According to PBEsol, Ar_i^{×} in LiRhSe2 [P-3m1] (36-atom cell) has a threshold energy for strong absorption (10 per micrometer) of 0.825 eV, a R at 589 nm of 44.96 %, a 589 nm extinction coefficient of 2.262 and a refractive index at 193 nm of 1.917. At the SCAN0 level, Mg4ZnSTeSe3 [P1] shows a threshold energy for strong absorption (10 per micrometer) of 5.174 eV, a R at 589 nm of 13.10 %, a refractive index at 589 nm of 2.135, a 589 nm extinction coefficient of 0.000, a refractive index at 193 nm of 3.119 and a 193 nm extinction coefficient of 0.941. At the PBEsol level, SnPb5S3TeSe2 [Cm] shows a threshold energy for strong absorption (10 per micrometer) of 1.106 eV, a R at 589 nm of 58.73 %, a refractive index at 589 nm of 5.650, a 589 nm extinction coefficient of 3.245, a refractive index at 193 nm of 1.143 and a 193 nm extinction coefficient of 1.546. According to rev-vdW-DF2, HfS2Cl2 [C2/m] has a threshold energy for strong absorption (10 per micrometer) of 3.317 eV, a R at 589 nm of 20.98 %, a refractive index at 589 nm of 2.690, a 589 nm extinction coefficient of 0.037, a refractive index at 193 nm of 2.043 and a 193 nm extinction coefficient of 1.270. At the r²SCAN50 level, Cd5BeS3Te3 [Cm] shows a threshold energy for strong absorption (10 per micrometer) of 5.037 eV, a R at 589 nm of 14.42 %, a refractive index at 589 nm of 2.225, a 589 nm extinction coefficient of 0.000, a refractive index at 193 nm of 3.227 and a 193 nm extinction coefficient of 0.905. According to HSE06+D3, Bi3SbSeTe5 [Pm] has a threshold energy for strong absorption (10 per micrometer) of 1.443 eV, a R at 589 nm of 58.59 %, a refractive index at 589 nm of 6.191, a 589 nm extinction coefficient of 2.843, a refractive index at 193 nm of 0.956 and a 193 nm extinction coefficient of 1.354. At the PBEsol level, Sn_Si in chalcopyrite zinc silicon arsenide [I-42d] (1 in 8) shows a threshold energy for strong absorption (10 per micrometer) of 1.831 eV, a R at 589 nm of 44.92 %, a refractive index at 589 nm of 4.761, a 589 nm extinction coefficient of 1.178, a refractive index at 193 nm of 1.190 and a 193 nm extinction coefficient of 2.528. At the rMGGAC level, CsRbLiSb [P21/m] shows a threshold energy for strong absorption (10 per micrometer) of 2.381 eV, a R at 589 nm of 23.96 %, a refractive index at 589 nm of 2.916, a 589 nm extinction coefficient of 0.082, a refractive index at 193 nm of 1.073 and a 193 nm extinction coefficient of 0.933. At the DD-RSH-CAM level, ordered Ba0.25Sr0.75O2 [Pmm2] shows a threshold energy for strong absorption (10 per micrometer) of 7.587 eV, a R at 589 nm of 5.276 %, a refractive index at 589 nm of 1.596, a 589 nm extinction coefficient of 0.000, a refractive index at 193 nm of 1.734 and a 193 nm extinction coefficient of 0.000. At the PBEsol level, ZnCd7SeTe7 [Pmm2] shows a threshold energy for strong absorption (10 per micrometer) of 2.069 eV, a R at 589 nm of 31.95 %, a refractive index at 589 nm of 3.519 and a refractive index at 193 nm of 1.238. According to PBEsol, ullmannite-type IrSbSe has a threshold energy for strong absorption (10 per micrometer) of 1.702 eV, a R at 589 nm of 52.17 %, a refractive index at 589 nm of 5.747, a refractive index at 193 nm of 1.563 and a 193 nm extinction coefficient of 2.538. At the r2SCAN level, Na3TeF [Pm-3m] shows a threshold energy for strong absorption (10 per micrometer) of 4.015 eV, a R at 589 nm of 12.42 %, a refractive index at 589 nm of 2.088, a 589 nm extinction coefficient of 0.000 and a refractive index at 193 nm of 1.833. At the PBEsol level, SnGe4C2Si [I-4] shows a threshold energy for strong absorption (10 per micrometer) of 1.601 eV, a R at 589 nm of 46.79 %, a refractive index at 589 nm of 4.888, a 589 nm extinction coefficient of 1.440, a refractive index at 193 nm of 1.342 and a 193 nm extinction coefficient of 2.713. At the r²SCAN50 level, BaSiN2 [I-42d] shows a threshold energy for strong absorption (10 per micrometer) of 6.662 eV, a R at 589 nm of 11.93 %, a refractive index at 589 nm of 2.055, a 589 nm extinction coefficient of 0.000, a refractive index at 193 nm of 2.599 and a 193 nm extinction coefficient of 0.003. At the HSE06 level, Ga6N5P [R3] shows a threshold energy for strong absorption (10 per micrometer) of 4.402 eV, a R at 589 nm of 18.00 %, a refractive index at 589 nm of 2.474, a 589 nm extinction coefficient of 0.001, a refractive index at 193 nm of 2.972 and a 193 nm extinction coefficient of 1.240. At the HSE06 level, MgTeMoO6 [P21212] shows a threshold energy for strong absorption (10 per micrometer) of 4.330 eV, a R at 589 nm of 13.62 %, a refractive index at 589 nm of 2.170, a 589 nm extinction coefficient of 0.000, a refractive index at 193 nm of 2.384 and a 193 nm extinction coefficient of 0.714.